Calculated properties

At the r2SCAN+rVV10 level, a (100) slab of X1-Lu2SiO5 shows an electron affinity (semilocal DFT) of 1.25 eV and a semi-local DFT ionization potential (IP) of 6.48 eV.

According to r²SCAN, a (010) slab of BaBeSiO4 (Cm, #8) has an electron affinity (semilocal DFT) of 2.38 eV and a semi-local DFT ionization potential (IP) of 7.60 eV.